With r²SCAN+rVV10, we obtain for the band of the Hf-O stretch of OH bonded to Hf (mixed with the bend of OH bonded to Hf; one mode per cell) at the reacting site after the step Hf-O-H* + SiMe3(NMe2) → Hf-O-SiMe3* + HNMe2 (earlier: HfCl4 binds at O-H and loses Cl as HCl, then H2O replaces the grafted group's Cl with OH, releasing HCl (three times)) on α-cristobalite SiO₂(101) surface with 4.9 single silanol groups per nm² (slab model with a cell area of 1.6 nm²) (remark: such values missed their lab check in r2SCAN+rVV10; the product may have lower forms) a harmonic frequency of 623 cm^-1.